crystal	system	theory	remark	solute segregation energy with respect to the most stable solute site in bulk Mo (negative for attraction) [eV]
interstitial N at the 52.2° Σ75 asymmetric GB in bcc Mo with (3 -4 0)/(2 -11 10) planes	site ranked 2 of 147 from the most stable by a learned potential, 0.67 solute atoms per nm²	r2SCAN meta-GGA	not checked against measurements	-2.04